With PET-OMat-S (machine-learned potential), we obtain for TiPt2Al4 (R-3m) an E_f of -0.87 eV per atom. Calculations on the (11-20) surface of NaYTl2Cl6 (R-3) (7.5 Å film) with DFT (r2SCAN) yield a CBM depth below vacuum of 2.65 eV. With DFT (LDA), we obtain for the (110) surface of FePt4Ni4 (I4/mmm) (11.1 Å film) a magnetic moment of 0.75 μ_B/atom. With DFT-PBEsol, we obtain for the (111) surface of nickel indium nitride Ni₆In₂N (Fm3̄m) (t_film = 8.7 Å) a surface energy of 1.40 J/m^2.